Relaxed structures from a DFT study of these cases:
- Zn on Ga's site with added H near the interface of Si3N4 on the polar faces of GaN
- Zn on Ga's site near the interface of Si3N4 on the polar faces of GaN

They can include metastable forms and reference structures, such as a clean host or a free molecule. Learned potentials proposed many of the starting structures, and made any amorphous part.

A periodic cell (Ga74H21N146Si50Zn, charge -1), relaxed in HSE06:
292
Lattice="11.4786 0 0 -0.4415 11.4701 0 -0.2932 -0.2245 23.9293" pbc="T T T"
H 7.247 10.306 0.017
N 10.164 1.234 0.441
N 0.032 6.632 0.534
N 9.186 4.407 0.679
N 1.689 0.434 0.846
N 6.996 1.967 0.805
N 3.841 2.716 0.834
N 0.765 3.569 0.829
N 6.135 4.982 0.759
N 2.169 8.86 0.831
N 10.541 9.639 0.784
N 4.306 11.09 0.772
N 3.06 5.779 0.871
N 8.308 7.36 0.922
N 5.266 8.08 0.893
N 7.42 10.406 1.004
Ga 8.74 2.502 1.257
Ga 9.234 10.973 1.322
Ga 0.408 1.682 1.36
Ga 5.695 3.174 1.411
Ga 10.953 4.876 1.414
Ga 4.754 6.263 1.419
Ga 1.785 7.032 1.365
Ga 10.137 7.844 1.353
Ga 0.843 10.186 1.395
Ga 6.533 0.274 1.451
Ga 3.376 0.903 1.454
Ga 2.586 4.087 1.466
Ga 7.849 5.565 1.456
Ga 3.919 9.34 1.494
Ga 7.001 8.617 1.558
N 0.357 1.746 3.33
N 8.799 2.509 3.266
N 10.969 4.834 3.33
N 1.695 7.092 3.344
N 10.109 7.849 3.307
N 9.222 10.942 3.293
N 6.534 0.2 3.398
N 3.478 0.951 3.399
N 5.656 3.264 3.367
N 2.572 4.004 3.405
N 7.877 5.551 3.372
N 4.818 6.319 3.383
N 3.913 9.367 3.408
N 0.817 10.126 3.359
N 7.004 8.615 3.456
Ga 1.684 0.454 3.99
Ga 10.094 1.24 3.994
Ga 7.015 1.998 3.963
Ga 3.903 2.736 4.031
Ga 0.804 3.512 4.001
Ga 9.213 4.272 3.985
Ga 6.106 5.033 4.024
Ga 3.025 5.81 3.986
Ga -0.049 6.604 4.016
Ga 8.353 7.338 4.017
Ga 2.124 8.864 4.024
Ga 10.533 9.65 3.988
Ga 7.458 10.429 4.01
Ga 5.232 8.087 4.061
Ga 4.345 11.16 4.061
N 1.69 0.464 5.95
N 10.095 1.231 5.944
N 7.01 1.99 5.929
N 9.217 4.28 5.931
N 3.025 5.808 5.946
N -0.059 6.581 5.949
N 8.34 7.346 5.945
N 10.53 9.65 5.933
N 7.45 10.415 5.949
N 3.905 2.746 5.976
N 0.811 3.514 5.951
N 6.117 5.035 5.96
N 5.229 8.098 5.99
N 2.135 8.874 5.961
N 4.343 11.162 5.998
Ga 6.562 0.208 6.605
Ga 3.444 0.967 6.628
Ga 0.38 1.731 6.625
Ga 8.768 2.496 6.591
Ga 5.676 3.246 6.596
Ga 2.578 4.027 6.602
Ga 10.983 4.795 6.596
Ga 7.887 5.561 6.571
Ga 4.786 6.304 6.603
Ga 1.711 7.09 6.597
Ga 10.104 7.877 6.612
Ga 7.01 8.628 6.582
Ga 3.894 9.372 6.62
Ga 0.812 10.154 6.639
Ga 9.215 10.915 6.626
N 8.757 2.515 8.538
N 5.669 3.243 8.544
N 10.999 4.783 8.544
N 7.872 5.565 8.504
N 4.79 6.292 8.548
N 1.72 7.091 8.536
N 10.097 7.841 8.519
N 7.002 8.63 8.522
N 9.167 10.958 8.542
N 6.536 0.201 8.562
N 3.453 0.982 8.578
N 0.392 1.73 8.594
N 2.581 4.025 8.558
N 3.908 9.354 8.555
N 0.884 10.168 8.565
Ga 9.207 4.31 9.126
Ga -0.064 6.613 9.134
Ga 8.354 7.362 9.118
Ga 5.246 8.087 9.142
Ga 10.082 1.219 9.184
Ga 6.998 1.981 9.183
Ga 3.9 2.757 9.214
Ga 0.835 3.512 9.236
Ga 6.13 5.021 9.156
Ga 3.011 5.809 9.199
Ga 2.127 8.875 9.216
Ga 7.458 10.408 9.18
Ga 4.316 11.145 9.173
Ga 1.706 0.429 9.274
Zn 10.549 9.683 9.296
N 8.352 7.384 11.042
N 10.067 1.253 11.132
N 9.201 4.345 11.055
N 6.146 4.991 11.109
N 3.008 5.811 11.148
N -0.059 6.644 11.062
N 5.252 8.05 11.083
N 4.286 11.096 11.115
N 6.996 1.966 11.156
N 3.901 2.767 11.173
N 0.832 3.537 11.234
N 2.147 8.843 11.184
N 7.437 10.4 11.16
N 1.73 0.44 11.268
N 10.566 9.764 11.435
Ga 10.964 4.878 11.645
Ga 6.487 0.157 11.713
Ga 8.78 2.565 11.694
Ga 7.879 5.632 11.711
Ga 4.801 6.255 11.704
Ga 10.1 7.927 11.737
Ga 7.008 8.593 11.704
Ga 3.93 9.283 11.74
Ga 3.499 0.97 11.85
Ga 0.356 1.716 11.837
Ga 5.673 3.224 11.769
Ga 1.672 7.065 11.812
Ga 2.605 4.06 11.916
Ga 9.152 10.997 11.852
Ga 0.915 10.114 12.011
H 3.809 1.141 13.448
H 0.211 1.542 13.386
N 6.107 0 13.549
N 8.942 2.946 13.553
N 10.799 5.188 13.587
N 8.078 5.762 13.634
N 5.013 6.09 13.605
N 9.99 7.79 13.643
N 6.984 8.268 13.599
N 1.398 7.13 13.745
N 4.06 8.667 13.747
N 2.947 4.271 13.802
N 5.574 3.131 13.869
N 9.013 0.012 13.958
H -0.015 4.522 14
N 1.589 9.817 13.979
H 6.542 3.38 14.094
Si 9.155 4.566 14.074
H 4.267 9.603 14.123
Si 8.399 7.4 14.15
Si 5.495 7.599 14.191
Si -0.221 6.825 14.264
Si 4.551 4.638 14.355
H 0.452 2.654 14.462
Si 2.385 8.335 14.483
H 9.314 10.979 14.486
Si 5.582 1.328 14.562
Si 6.953 11.188 14.628
Si 8.827 1.714 14.718
N 0.557 3.389 15.165
N 7.239 1.38 15.287
Si 2.177 3.905 15.271
Si 0.904 10.592 15.262
N 1.521 0.8 15.516
N 9.21 4.323 15.744
N 10.679 10.641 15.685
N 4.651 0.456 15.905
N 10.096 1.834 15.916
N 3.366 2.735 15.85
N 5.692 7.641 15.907
N 8.464 7.847 15.862
N 6.585 10.172 15.929
N -0.389 6.777 16.019
N 4.7 4.825 16.09
Si 10.615 3.456 16.171
N 2.805 8.034 16.179
Si -0.101 0.801 16.279
Si 3.021 1.173 16.282
H 9.054 5.114 16.352
N 1.949 5.246 16.409
Si 7.035 8.584 16.433
Si 9.806 7.577 16.895
Si 4.378 7.924 16.901
N 1.293 10.029 16.908
Si 5.269 10.862 16.914
Si 4.532 3.334 16.981
H 6.4 2.033 17.051
Si 3.446 5.388 17.203
Si 0.492 5.745 17.155
Si -0.36 10.196 17.302
N 4.248 9.571 17.528
N 11.066 4.209 17.615
Si 2.514 9.158 17.599
N 5.685 2.345 17.715
H 6.812 6.049 17.843
N 2.59 1.353 17.929
N 10.305 8.909 17.938
N -0.145 0.312 18.006
N 9.402 6.43 18.093
N 4.066 6.692 18.103
N 6.846 0.116 18.173
N 3.502 3.999 18.206
N 7.084 8.765 18.151
H 2.035 0.616 18.336
N 0.606 6.741 18.59
H 8.748 2.139 18.664
Si 7.932 5.99 18.797
Si 2.677 2.726 18.939
Si 7.368 10.357 18.874
Si 10.063 3.888 19.05
Si 5.905 1.274 19.146
N 9.65 2.206 19.125
N 8.357 4.425 19.339
N 2.114 8.84 19.336
Si 10.367 0.682 19.42
Si 10.57 6.51 19.376
N 8.978 10.669 19.498
Si 10.11 9.294 19.635
Si 6.504 8.122 19.714
Si 4.279 6.273 19.821
Si 1.605 7.261 19.937
N 4.981 -0.069 19.951
N 1.303 3.028 19.966
N 3.816 2.29 20.123
N 10.931 4.974 20.076
N 5.429 4.9 20.176
N 7.5 6.857 20.247
N 2.567 5.857 20.271
N 9.899 7.772 20.318
N 4.898 7.922 20.269
N 6.641 9.751 20.313
N 6.398 2.478 20.359
Si 7.112 4.043 20.436
N 2.142 0.316 20.505
Si 1.127 4.655 20.61
N -0.023 9.887 20.583
Si 1.722 10.06 20.572
Si 3.776 0.728 20.799
Si 4.898 3.361 20.755
Si 4.786 9.739 20.797
N 10.994 0.932 21.138
Si 1.134 1.599 21.051
H -0.38 10.7 21.098
N 0.698 7.359 21.548
Si 8.693 7.369 21.466
H 0.153 8.218 21.497
N 3.145 9.886 21.665
Si 7.265 10.09 21.911
N 8.373 0.276 22.151
N 7.366 4.298 22.171
N 0.774 4.827 22.318
N 8.2 8.739 22.316
N 4.521 3.628 22.412
N 9.546 6.023 22.357
N 5.534 10.147 22.395
H 7.574 0.814 22.501
N 4.077 0.935 22.472
Si 9.811 1.254 22.508
N 1.679 2.302 22.534
N 10.125 3.03 22.521
H 5.492 6.111 22.559
Si -0.167 6.232 22.643
Si 8.972 4.393 22.836
Si 5.789 4.716 22.94
Si 3.43 2.403 23.044
Si 0.382 3.35 23.04
Si 4.057 10.827 22.954
H 1.932 8.638 23.741
H 10.179 9.399 23.695
H 7.965 7.292 23.843
H 5.011 7.907 23.805

A periodic cell (Ga74H21N146Si50Zn, net moment 1 μB), relaxed in HSE06:
292
Lattice="11.4786 0 0 -0.4415 11.4701 0 -0.2932 -0.2245 23.9293" pbc="T T T"
H 7.244 10.307 0.017
N 10.162 1.232 0.44
N 0.03 6.629 0.534
N 9.184 4.405 0.678
N 6.994 1.965 0.806
N 3.84 2.714 0.834
N 0.764 3.566 0.828
N 6.132 4.98 0.759
N 2.167 8.857 0.83
N 10.538 9.636 0.785
N 4.304 11.089 0.772
N 1.687 0.431 0.851
N 3.058 5.774 0.873
N 8.306 7.356 0.922
N 5.263 8.077 0.89
N 7.418 10.404 1.005
Ga 8.738 2.499 1.25
Ga 10.135 7.84 1.349
Ga 9.232 10.971 1.317
Ga 6.529 0.272 1.447
Ga 3.376 0.901 1.45
Ga 0.405 1.68 1.354
Ga 5.692 3.172 1.407
Ga 10.951 4.872 1.409
Ga 4.753 6.261 1.414
Ga 1.784 7.028 1.358
Ga 0.84 10.182 1.391
Ga 2.584 4.083 1.464
Ga 7.846 5.56 1.452
Ga 3.918 9.338 1.488
Ga 6.997 8.614 1.55
N 0.354 1.74 3.328
N 8.795 2.503 3.264
N 10.966 4.825 3.328
N 1.694 7.085 3.34
N 10.105 7.842 3.309
N 9.219 10.935 3.295
N 6.529 0.195 3.397
N 3.476 0.945 3.399
N 5.653 3.257 3.367
N 2.569 3.998 3.405
N 7.873 5.543 3.37
N 4.815 6.314 3.382
N 3.911 9.363 3.405
N 0.813 10.119 3.362
N 6.999 8.61 3.451
Ga 1.682 0.451 3.978
Ga 10.091 1.237 3.984
Ga 7.012 1.993 3.957
Ga 3.901 2.73 4.027
Ga 0.802 3.504 3.995
Ga 9.211 4.265 3.978
Ga 6.101 5.026 4.017
Ga 3.024 5.803 3.977
Ga -0.048 6.593 4.002
Ga 8.344 7.33 4.003
Ga 2.124 8.856 4.012
Ga 10.529 9.643 3.98
Ga 7.45 10.424 3.997
Ga 5.228 8.081 4.055
Ga 4.342 11.155 4.056
N 1.689 0.459 5.947
N 10.092 1.227 5.942
N 7.007 1.981 5.93
N 0.81 3.5 5.95
N 9.214 4.271 5.929
N 3.023 5.799 5.943
N -0.055 6.563 5.941
N 8.326 7.332 5.936
N 10.525 9.638 5.943
N 7.44 10.408 5.943
N 3.902 2.737 5.976
N 6.111 5.025 5.957
N 5.226 8.09 5.989
N 2.138 8.863 5.955
N 4.338 11.154 5.999
Ga 6.555 0.203 6.601
Ga 3.443 0.961 6.624
Ga 0.378 1.721 6.622
Ga 8.763 2.489 6.587
Ga 5.672 3.237 6.589
Ga 2.576 4.018 6.595
Ga 10.982 4.777 6.586
Ga 7.879 5.545 6.559
Ga 4.783 6.294 6.595
Ga 1.714 7.08 6.587
Ga 10.095 7.838 6.564
Ga 7.003 8.622 6.572
Ga 3.894 9.364 6.615
Ga 0.83 10.149 6.603
Ga 9.195 10.921 6.591
N 8.757 2.5 8.542
N 5.664 3.231 8.542
N 10.999 4.764 8.539
N 7.866 5.547 8.497
N 4.788 6.283 8.545
N 1.721 7.085 8.533
N 10.083 7.784 8.491
N 6.999 8.626 8.519
N 9.152 10.955 8.537
N 6.535 0.192 8.565
N 3.445 0.969 8.581
N 0.387 1.713 8.599
N 2.578 4.015 8.556
N 3.901 9.347 8.556
N 0.888 10.156 8.561
Zn 10.529 9.635 8.93
Ga 9.206 4.298 9.119
Ga -0.051 6.581 9.114
Ga 8.329 7.339 9.097
Ga 5.24 8.077 9.134
Ga 10.08 1.211 9.194
Ga 6.993 1.975 9.182
Ga 3.897 2.747 9.209
Ga 0.836 3.496 9.233
Ga 6.123 5.008 9.151
Ga 3.013 5.798 9.194
Ga 2.13 8.861 9.222
Ga 7.446 10.401 9.191
Ga 4.313 11.138 9.171
Ga 1.703 0.421 9.279
N -0.048 6.637 11.045
N 8.346 7.383 11.021
N 10.063 1.234 11.146
N 9.206 4.346 11.051
N 6.146 4.986 11.108
N 3.008 5.807 11.145
N 5.254 8.044 11.076
N 4.281 11.091 11.116
N 6.996 1.965 11.157
N 3.899 2.762 11.17
N 0.834 3.525 11.236
N 2.142 8.846 11.195
N 7.44 10.403 11.176
N 1.719 0.418 11.274
Ga 10.971 4.865 11.643
Ga 6.473 0.162 11.717
Ga 8.776 2.572 11.693
Ga 7.875 5.625 11.706
Ga 4.802 6.251 11.705
Ga 10.088 7.856 11.698
Ga 7.003 8.593 11.699
Ga 3.94 9.277 11.739
Ga 0.355 1.708 11.849
Ga 5.669 3.22 11.771
Ga 1.683 7.062 11.813
N 10.554 9.766 11.805
Ga 3.497 0.97 11.852
Ga 2.608 4.056 11.92
Ga 9.078 11.057 11.979
Ga 1.003 10.13 12.117
H 3.767 1.125 13.444
H 0.211 1.522 13.395
N 6.11 0.028 13.556
N 8.947 2.961 13.55
N 10.811 5.207 13.582
N 8.103 5.786 13.625
N 5.026 6.095 13.603
N 10 7.807 13.607
N 6.986 8.28 13.591
N 1.407 7.152 13.741
N 4.072 8.672 13.746
N 2.95 4.285 13.8
N 5.573 3.137 13.87
N 9.017 0.024 13.974
H -0.004 4.542 14.006
N 1.626 9.833 14.009
H 6.543 3.386 14.092
Si 9.168 4.581 14.073
Si 8.396 7.425 14.147
H 4.28 9.607 14.123
Si 5.502 7.603 14.194
Si -0.202 6.839 14.264
Si 4.553 4.647 14.36
H 0.459 2.659 14.462
Si 2.408 8.337 14.498
H 9.318 11 14.518
Si 5.589 1.35 14.583
Si 6.948 11.208 14.642
Si 8.829 1.745 14.733
N 0.56 3.403 15.155
N 7.247 1.399 15.299
Si 2.181 3.916 15.272
Si 0.916 10.605 15.284
N 1.526 0.813 15.521
N 9.216 4.332 15.739
N 10.687 10.648 15.685
N 3.373 2.746 15.847
N 8.476 7.873 15.849
N 4.656 0.469 15.909
N 10.105 1.845 15.916
N 5.702 7.651 15.906
N 6.586 10.184 15.931
N -0.388 6.794 16.01
N 4.702 4.836 16.091
Si 10.624 3.467 16.172
N 2.815 8.038 16.183
Si -0.096 0.809 16.288
Si 3.027 1.187 16.287
H 9.05 5.113 16.357
N 1.95 5.26 16.403
Si 7.041 8.597 16.436
Si 9.808 7.59 16.897
Si 4.389 7.93 16.908
N 1.296 10.032 16.916
Si 5.271 10.872 16.924
Si 4.534 3.346 16.986
H 6.409 2.053 17.064
Si 3.444 5.4 17.205
Si 0.494 5.756 17.155
Si -0.358 10.203 17.31
N 4.252 9.579 17.528
N 11.071 4.221 17.612
Si 2.52 9.162 17.61
N 5.685 2.357 17.72
H 6.815 6.054 17.838
N 2.593 1.364 17.93
N 10.304 8.917 17.939
N -0.142 0.32 18.007
N 9.403 6.436 18.085
N 4.07 6.7 18.105
N 7.089 8.773 18.15
N 6.846 0.125 18.175
N 3.498 4.009 18.204
H 2.051 0.621 18.342
N 0.606 6.753 18.585
H 8.737 2.149 18.693
Si 7.933 5.995 18.794
Si 2.678 2.734 18.943
Si 7.37 10.366 18.877
N 9.655 2.214 19.121
Si 10.065 3.894 19.05
Si 5.901 1.282 19.153
N 8.359 4.431 19.336
N 2.117 8.844 19.338
Si 10.367 0.689 19.424
Si 10.571 6.517 19.373
N 8.98 10.677 19.496
Si 10.108 9.3 19.639
Si 6.506 8.128 19.715
Si 4.281 6.278 19.825
Si 1.605 7.265 19.939
N 4.981 -0.066 19.95
N 1.306 3.033 19.968
N 3.824 2.292 20.118
N 10.935 4.983 20.073
N 5.43 4.904 20.176
N 7.501 6.861 20.243
N 2.567 5.862 20.269
N 9.897 7.776 20.315
N 4.9 7.927 20.268
N 6.642 9.756 20.313
N 6.403 2.483 20.362
Si 7.113 4.05 20.436
N 2.143 0.32 20.501
Si 1.129 4.66 20.612
N -0.023 9.892 20.584
Si 1.723 10.064 20.576
Si 3.777 0.731 20.798
Si 4.901 3.364 20.758
Si 4.786 9.742 20.798
N 10.995 0.935 21.137
Si 1.135 1.602 21.051
H -0.379 10.706 21.098
N 0.696 7.361 21.546
Si 8.693 7.372 21.466
H 0.151 8.221 21.497
N 3.145 9.889 21.665
Si 7.265 10.093 21.911
N 8.373 0.279 22.147
N 7.366 4.304 22.171
N 0.774 4.829 22.318
N 8.201 8.742 22.315
N 4.52 3.632 22.412
N 9.545 6.025 22.355
N 5.534 10.15 22.395
H 7.571 0.821 22.484
N 4.077 0.938 22.472
Si 9.81 1.256 22.506
N 1.679 2.303 22.534
N 10.124 3.031 22.519
H 5.491 6.115 22.561
Si -0.168 6.233 22.641
Si 8.971 4.394 22.835
Si 5.788 4.719 22.94
Si 3.43 2.405 23.044
Si 0.381 3.351 23.038
Si 4.057 10.829 22.953
H 1.929 8.637 23.74
H 10.175 9.396 23.696
H 7.965 7.285 23.843
H 5.006 7.903 23.802

A periodic cell (Ga74H21N146Si50Zn, charge +1), relaxed in HSE06:
292
Lattice="11.4786 0 0 -0.4415 11.4701 0 -0.2932 -0.2245 23.9293" pbc="T T T"
H 7.234 10.31 0.015
N 10.162 1.234 0.439
N 0.03 6.634 0.533
N 9.183 4.408 0.678
N 6.991 1.969 0.802
N 3.839 2.719 0.833
N 0.76 3.571 0.83
N 6.129 4.985 0.755
N 2.167 8.864 0.824
N 10.537 9.641 0.776
N 4.301 11.094 0.772
N 1.684 0.447 0.904
N 3.051 5.779 0.915
N 8.302 7.36 0.917
N 5.262 8.082 0.887
N 7.415 10.407 1.001
Ga 8.733 2.505 1.257
Ga 10.127 7.846 1.349
Ga 9.227 10.973 1.319
Ga 0.378 1.703 1.371
Ga 5.696 3.179 1.414
Ga 10.945 4.881 1.416
Ga 4.772 6.271 1.42
Ga 1.763 7.047 1.373
Ga 0.832 10.169 1.391
Ga 6.534 0.276 1.453
Ga 3.4 0.911 1.464
Ga 2.573 4.066 1.473
Ga 7.847 5.566 1.455
Ga 3.919 9.342 1.493
Ga 6.999 8.619 1.556
N 0.355 1.746 3.335
N 8.795 2.509 3.264
N 10.966 4.834 3.33
N 1.693 7.092 3.343
N 10.107 7.85 3.303
N 9.219 10.941 3.289
N 6.531 0.201 3.397
N 3.473 0.952 3.404
N 5.653 3.264 3.367
N 2.569 4.008 3.406
N 7.873 5.551 3.37
N 4.811 6.318 3.38
N 3.91 9.368 3.405
N 0.815 10.131 3.352
N 7 8.615 3.453
Ga 1.68 0.455 3.997
Ga 10.085 1.238 3.994
Ga 7.013 1.998 3.965
Ga 3.904 2.739 4.035
Ga 0.798 3.516 4.005
Ga 9.209 4.272 3.985
Ga 6.105 5.033 4.024
Ga 3.023 5.812 3.992
Ga -0.056 6.604 4.016
Ga 8.349 7.338 4.015
Ga 2.125 8.868 4.024
Ga 10.526 9.65 3.983
Ga 7.454 10.428 4.008
Ga 5.231 8.09 4.06
Ga 4.347 11.158 4.062
N 10.094 1.231 5.944
N 7.008 1.99 5.93
N 9.216 4.279 5.93
N 3.023 5.807 5.948
N -0.06 6.58 5.949
N 8.338 7.345 5.943
N 10.53 9.649 5.928
N 7.449 10.415 5.947
N 1.688 0.462 5.953
N 3.902 2.745 5.978
N 0.812 3.512 5.953
N 6.114 5.035 5.96
N 5.226 8.097 5.988
N 2.131 8.874 5.96
N 4.34 11.162 5.998
Ga 6.562 0.207 6.602
Ga 3.443 0.965 6.628
Ga 0.378 1.729 6.626
Ga 8.766 2.495 6.589
Ga 5.676 3.246 6.594
Ga 2.577 4.027 6.603
Ga 10.98 4.794 6.594
Ga 7.887 5.56 6.567
Ga 4.786 6.304 6.603
Ga 1.709 7.089 6.596
Ga 10.102 7.875 6.606
Ga 7.008 8.627 6.577
Ga 3.893 9.371 6.616
Ga 0.808 10.152 6.638
Ga 9.213 10.913 6.621
N 8.758 2.512 8.538
N 5.668 3.241 8.546
N 11 4.782 8.544
N 7.874 5.564 8.502
N 1.722 7.088 8.537
N 10.098 7.841 8.516
N 7.001 8.628 8.518
N 9.17 10.955 8.54
N 6.537 0.199 8.56
N 3.453 0.98 8.58
N 0.392 1.728 8.595
N 2.582 4.023 8.563
N 4.79 6.291 8.551
N 3.907 9.353 8.554
N 0.883 10.165 8.566
Ga 9.207 4.307 9.121
Ga 6.132 5.02 9.15
Ga -0.061 6.611 9.128
Ga 8.351 7.362 9.11
Ga 5.247 8.086 9.136
Ga 10.083 1.217 9.183
Ga 7 1.978 9.178
Ga 3.902 2.753 9.209
Ga 0.834 3.509 9.232
Ga 3.014 5.808 9.195
Ga 2.129 8.872 9.211
Ga 7.457 10.406 9.173
Ga 4.318 11.143 9.168
Ga 1.706 0.429 9.272
Zn 10.547 9.682 9.29
N 8.352 7.383 11.037
N 10.071 1.252 11.133
N 9.204 4.342 11.054
N 6.15 4.988 11.11
N -0.056 6.641 11.06
N 5.254 8.046 11.083
N 4.287 11.093 11.112
N 6.999 1.961 11.155
N 3.905 2.763 11.18
N 0.837 3.535 11.24
N 3.014 5.807 11.158
N 2.148 8.838 11.184
N 7.44 10.396 11.155
N 1.732 0.437 11.271
N 10.565 9.76 11.437
Ga 10.964 4.875 11.637
Ga 6.491 0.15 11.703
Ga 8.782 2.562 11.69
Ga 7.885 5.63 11.696
Ga 4.811 6.253 11.694
Ga 10.1 7.92 11.721
Ga 7.011 8.594 11.695
Ga 3.932 9.281 11.731
Ga 3.503 0.96 11.848
Ga 0.356 1.712 11.839
Ga 5.683 3.22 11.754
Ga 1.672 7.063 11.802
Ga 9.151 10.997 11.849
Ga 2.61 4.051 11.893
Ga 0.914 10.11 12
H 3.821 1.137 13.45
H 0.219 1.548 13.392
N 6.115 -0.013 13.542
N 8.931 2.947 13.553
N 10.793 5.185 13.583
N 8.075 5.769 13.631
N 5.024 6.082 13.61
N 9.987 7.771 13.631
N 6.979 8.27 13.596
N 1.407 7.107 13.748
N 4.057 8.656 13.747
N 2.976 4.278 13.829
N 5.586 3.124 13.881
N 9.022 0.007 13.953
H -0.027 4.512 13.992
N 1.573 9.789 13.979
H 6.563 3.357 14.088
Si 9.152 4.562 14.075
H 4.265 9.594 14.119
Si 8.391 7.41 14.156
Si 5.495 7.61 14.197
Si -0.223 6.811 14.269
Si 4.604 4.627 14.38
Si 5.603 1.315 14.55
H 0.464 2.664 14.464
Si 2.391 8.325 14.488
H 9.324 10.976 14.481
Si 6.964 11.175 14.621
Si 8.832 1.708 14.712
N 0.554 3.406 15.165
N 7.247 1.369 15.282
Si 2.153 3.943 15.306
Si 0.899 10.58 15.262
N 1.527 0.793 15.504
N 9.206 4.33 15.746
N 10.678 10.64 15.684
N 4.654 0.476 15.892
N 10.102 1.839 15.908
N 3.338 2.769 15.859
N 5.695 7.639 15.909
N 8.467 7.854 15.861
N 6.583 10.169 15.926
N -0.389 6.78 16.019
N 4.721 4.825 16.105
Si 10.608 3.461 16.177
N 2.81 8.03 16.182
Si -0.104 0.798 16.275
Si 3.027 1.171 16.258
H 9.046 5.121 16.353
N 1.954 5.272 16.423
Si 7.036 8.585 16.44
Si 9.806 7.58 16.901
Si 4.385 7.929 16.907
N 1.291 10.025 16.904
Si 5.276 10.872 16.912
Si 4.549 3.342 16.996
H 6.406 2.031 17.055
Si 3.455 5.401 17.218
Si 0.483 5.755 17.168
Si -0.36 10.196 17.305
N 4.243 9.583 17.514
N 11.071 4.213 17.617
Si 2.512 9.16 17.605
N 5.681 2.333 17.713
H 6.818 6.047 17.843
N 2.587 1.364 17.906
N 10.305 8.91 17.939
N -0.134 0.317 18.003
N 9.407 6.43 18.096
N 4.078 6.7 18.11
N 6.844 0.117 18.172
N 3.501 3.996 18.199
N 7.081 8.765 18.154
H 1.951 0.66 18.256
N 0.605 6.748 18.596
H 8.742 2.144 18.684
Si 7.935 5.991 18.8
Si 2.679 2.721 18.943
Si 7.369 10.358 18.876
N 9.655 2.208 19.12
Si 10.065 3.889 19.055
Si 5.902 1.268 19.158
N 8.363 4.427 19.343
N 2.118 8.84 19.335
Si 10.367 0.683 19.419
Si 10.57 6.515 19.384
N 8.98 10.672 19.492
Si 10.109 9.296 19.638
Si 6.508 8.124 19.721
Si 4.287 6.279 19.833
Si 1.608 7.263 19.942
N 4.983 -0.077 19.953
N 1.316 3.028 19.974
N 3.836 2.279 20.103
N 10.944 4.976 20.079
N 5.43 4.898 20.171
N 7.501 6.856 20.25
N 2.571 5.857 20.268
N 9.899 7.775 20.324
N 4.901 7.924 20.275
N 6.644 9.753 20.316
N 6.405 2.478 20.358
Si 7.117 4.043 20.438
N 2.143 0.32 20.49
Si 1.138 4.658 20.614
N -0.021 9.888 20.581
Si 1.723 10.062 20.568
Si 3.777 0.721 20.795
Si 4.903 3.358 20.753
Si 4.788 9.737 20.802
N 10.993 0.931 21.136
Si 1.132 1.593 21.051
H -0.379 10.701 21.096
N 0.702 7.358 21.549
Si 8.693 7.371 21.471
H 0.158 8.218 21.499
N 3.142 9.891 21.664
Si 7.267 10.091 21.915
N 8.372 0.278 22.149
N 7.363 4.3 22.172
N 0.784 4.825 22.324
N 8.202 8.74 22.32
N 4.513 3.631 22.407
N 9.549 6.02 22.354
N 5.534 10.146 22.398
H 7.57 0.819 22.491
N 4.072 0.936 22.47
Si 9.807 1.255 22.504
N 1.671 2.286 22.544
N 10.123 3.031 22.518
H 5.483 6.112 22.554
Si -0.166 6.231 22.642
Si 8.969 4.394 22.837
Si 5.787 4.718 22.936
Si 3.431 2.401 23.043
Si 0.373 3.346 23.038
Si 4.058 10.828 22.953
H 1.93 8.636 23.733
H 10.167 9.396 23.687
H 7.957 7.295 23.839
H 5.01 7.911 23.799
